{"formula": "4H-silicon carbide", "case": "Si-site Re (Re_Si), Wyckoff 2b site, 4-fold coordinated by C, mean neighbour distance 1.89 Å", "xc": "r2SCAN with HSE06 band edges", "remark": "such peaks were too low in GaN", "peak emission energy Eem for hole capture at charge 0 (if radiative) [eV]": 1.82}